DFT results

| Crystal | Symmetry | Case | Functional | net μ_spin per cell [μB] | Largest local magnetic moment (spin contribution) [μB] |
|---|---|---|---|---|---|
| KCrS2O8 | P-3, trigonal | Cl on the O site (4-fold site), 1 out of 24 | vdW-DF2 | 10 | 2.742 |
| 3R beta-CuCNS | - | Co on the Cu site, 25% Co substitution | SOGGA | 2 | 1.498 |
| Ba3In2O5Se | P4/mmm, tetragonal | Bi on the Se site, 1 out of 4 | r2SCAN+D3(BJ)-ATM | 1 | 0.589 |
| scheelite CaWO4 | - | Rh on the W site, 25% Rh substitution | WC | 1 | 0.385 |